Computed values

Crystal; Space group; System; Theory; Remark; Result; measured
WRuO4; Cmmm; (100) surface, 6.8 Å film; r2SCAN; -; density of states within about 0.2 eV of the Fermi level 0.635 states/eV per atom; -
PbSiGe2; Pmm2; Sb(Pb) defect, 1-in-8 replacement; PBE; -; "lattice constant a 4.199 Å; lattice constant b 4.269 Å; lattice constant c 6.077 Å; mean distance from the doped site to its 4 nearest neighbours 2.678 Å; change in volume per atom 0.162 %"; -
(001) MoW2Si6 surface; C222; 19.8 Å thin film; PBE; doubtful: it includes the strain energy of another functional's geometry; surface energy 2.0 J/m2; -
TiZrSr2O6; I4/m; La(Sr) defect, 1-in-8 replacement; r2SCAN; -; "lattice constant a 5.651 Å; lattice constant c 8.128 Å; mean distance from the doped site to its 12 nearest neighbours 2.797 Å; change in volume per atom 0.217 %"; -
antifluorite PtK2Cl6; -; V(Pt)⁰ defect, 36 atoms per supercell; PBE; -; "net spin moment of the cell 3.999 μB; largest spin moment on one atom 0.558 μB"; -
Mo3VN4; P-3m1; Ti(V) defect, 1-in-4 replacement; PBEsol; -; "lattice constant a 2.816 Å; lattice constant c 11.09 Å; mean distance from the doped site to its 6 nearest neighbours 2.116 Å; change in volume per atom 0.574 %"; -
(11-20) rhombohedral NbLiO3 surface; R3c; 10.3 Å thin film; HSE06@PBE; -; electron affinity 3.1 eV; NbLiO3 (R3c): electron affinity = 1.5 eV
RhSi; P21/c; (001) surface, 7.7 Å film; MS2; doubtful: it includes the strain energy of another functional's geometry; surface energy 1.7 J/m2; -
MoNbS4; Cm; freestanding sheet, 2 layers thick; optB88-vdW; -; work function 6.3 eV; -
ordered In0.8Ga0.2As; Cm; In(i)⁰ defect, 30-atom simulation cell, with respect to the elemental phases; PBE; doubtful; defect formation energy 2.4 eV; -
CuAl3; P-3m1; (10-10) surface, 9.6 Å film; PBEsol; -; "mean distance to the nearest neighbour 2.552 Å; distance between the film's outermost nuclei 7.336 Å; shortest distance between two atoms 2.477 Å"; -
WMoS2Se2; Pm; Cl substituting for S (site 2 of 4), 1 in 8; GFN1-xTB (tight binding); doubtful: it relaxed to a cell whose proportions differ from the given one's by over 8%; computed gap between filled and empty levels 0.000 eV; -
(100) marcasite-type FeSe2 surface; -; 11.8 Å thin film; r2SCAN; -; surface energy 1.7 J/m2; -
rock salt BiY; -; V(Y)⁰ defect, 32-atom host supercell, Y-rich regime; PBEsol; -; defect formation energy 3.9 eV; -
HfTiSi2; P21/m; (010) surface, 5.6 Å film; r2SCAN; -; work function 4.0 eV; -
(0001) Na3As-type Na3Sb surface; -; 9.5 Å thin film; PBE; -; electron affinity 2.3 eV; Na3Sb (hexagonal, P63/mmc): electron affinity = 2.5 eV (n-type photocathode)